With perturbation theory (r2SCAN), we obtain for Ba3CeS7 in Imm2, no. 44 an electronic permittivity, as AMSET was given it of 6.0.

Calculations on ordered Hg0.4Cd0.4Zn0.2Te in C2, no. 5 (temperature: 900, bands: hse06, carriers: holes, doping: 19) with perturbation theory (r2SCAN) yield an electronic permittivity, as AMSET was given it of 9.7.

Calculations on ordered BeSn0.5Si0.5Sb2 in I-4, no. 82 with perturbation theory (r2SCAN) yield an electronic permittivity, as AMSET was given it of 13.2.

Calculations on Ca3N2 in R-3c with perturbation theory (r2SCAN) yield an electronic permittivity, as AMSET was given it of 6.0.

Calculations on Cu2MgGeSe4 in I-42m, no. 121 with perturbation theory (r2SCAN) yield an electronic permittivity, as AMSET was given it of 9.5.

With perturbation theory (r2SCAN), we obtain for BiIrS in P213 an electronic permittivity, as AMSET was given it of 19.4.

Calculations on MgBe2Te3 in Cmc2_1, no. 36 (temperature: 900, bands: hse06, carriers: electrons, doping: 19) with perturbation theory (r2SCAN) yield an electronic permittivity, as AMSET was given it of 6.3.

With perturbation theory (r2SCAN), we obtain for Sr2GaGeP in P21/m an electronic permittivity, as AMSET was given it of 13.3.